At the PBEsol level, the band of the Si-O stretch of OH bonded to Si (2 modes per cell) at the reacting site before the step Mg-O-H* + Hf(NMe2)4 → Mg-O-Hf(NMe2)3* + HNMe2 (earlier: MgCp2 binds at O-H and loses Cp as CpH, then H2O replaces the grafted group's Cp with OH, releasing CpH) on α-cristobalite SiO2(101) with 4.9 single silanols per nm² (1.6 nm² cell) (remark: other bonds also changed, which the equation doesn't show) shows a d_avg of the bonds involved in the stretching mode of 1.650 angstrom.